DFT results

At the PBEsol level, In2Pd (space group R3m, no. 160) shows a calculated bandgap of 0.00 eV. At the PBE level, CuNaO (space group I4/mmm, no. 139) shows a calculated bandgap of 1.23 eV. According to r2SCAN, AlCuAg (space group Imm2, no. 44) (P = 3 GPa) has a calculated bandgap of 0.00 eV. In the lab, unstrained BN (hexagonal, P63/mmc) shows a band gap of 6.0 eV (direct). At the LDA level, BN (space group P63/mmc) (+2.4% biaxial strain in the (0001) plane) shows a calculated bandgap of 3.27 eV.